Simulation summary

Q: What does PBE0-D3(BJ)/SMD//B3LYP-D4 with 12 explicit outer waters give for the acid dissociation [Ca(NH3)(H2O)7]²⁺ ⇌ [Ca(NH3)(OH)(H2O)5]⁺ + H2O + H⁺ in water (remark: the same calculation in ωB97M-V/SMD missed its lab check; the method's mean absolute error on like measurements is 2.2 log units)?
A: The pKa value at 25 °C is 9.1.

Q: What does r²SCAN give for Y on W's site in amorphous W2N (mean over sites) (remark: not checked against measurements; a learned potential made the glass)?
A: The substitution energy relative to bulk Y and bulk W is 0.77 eV.

Task: estimate the r²SCAN ΔSCF result for Sn_Ga-Zn_Ga in IGZO (space group P2/m, No. 10) (Ga and Zn ordered in rows, charge 0, atom: Zn with 5 O at 1.97 to 2.38 Å, part of the defect) (remark: such values missed their lab check, which had only other elements).
Answer: E_B(Zn 2p) − E_B(Zn 2p, perfect crystal) -0.05 eV, Zn 2p BE shift due to initial-state effects, relative to the perfect lattice -0.04 eV and final-state contribution to the Zn 2p core-level shift relative to the perfect crystal -0.01 eV

Task: estimate the r²SCAN-D4/SMD//B3LYP-D4 result for Si–O bond cleavage in Si(OH)2F-OSi(OH)3 (a cluster model of SiO2) by H2F3⁻ in aqueous solution (3 additional explicit water molecules, 1 M etchant, associative mechanism) (remark: this method missed its lab check).
Answer: Gibbs free energy of the product complex relative to the separated reactants at 25 °C -21.0 kJ/mol

Q: What does HISS give for a vacant O site near the interface of SiO2 on both polar faces of GaN (a-SiO2/GaN(0001) Ga-face, interface 1, 5.8 Å into the a-SiO2, site bonded to 2 Si, E_F = E_VBM(GaN), O2 molecule reference) (remark: one site in one model; not converged with the cell's size; not checked against measurements)?
A: The E_f (q = +2) is 0.92 eV.

Task: estimate the r²SCAN+rVV10 result for a single Fe adatom on Cu(111).
Answer: minimum adatom–Cu distance in the ground-state adsorption geometry 2.39 Å, Δz from the clean surface's topmost atom, at the most stable binding site 1.85 Å, Bader charge at the preferred adsorption site 0.36 e, absolute Hirshfeld spin moment of the adatom at its most stable site 3.40 μ_B and hcp-hollow energy minus fcc-hollow energy 0.008 eV

Task: estimate the r²SCAN result for Al substituting for Sc at the Al3Sc(111)/Ta-terminated WC-type TaN(0001) coincidence interface (single antisite per 0.87 nm², domain-matched 1:4 in surface cells, rotated 0°, residual strain of -1.6% and -1.6% in the TaN) (remark: not checked against measurements; an idealized interface, with no sites tried inside the TaN; the host has moments that may be an artifact; the conductor would break within itself first).
Answer: free-surface segregation energy in Al3Sc, antisite on the Al3Sc fracture surface, referenced to a bulk substitutional site (negative if bound) -0.88 eV

Q: What does B3LYP-D4/C-PCM give for the first transition state in the aqueous oxidation of the Si-Si bond of SiH(OH)-Si on an edge of a ten-atom cage cut from silicon and capped with H, as on a (100) face (a cluster model of silicon) by HO2⁻ (3 further explicit waters, etchant at 1 mol/L, multistep oxidation; at this point: Si-O forms)?
A: The Si-Si bond distance (bond to the leaving group) is 2.352 Å, the magnitude of the imaginary vibrational frequency is 130 cm⁻¹, the silicon–oxygen separation along the forming bond is 2.399 Å and the entering group–reaction centre–leaving group angle is 78 deg.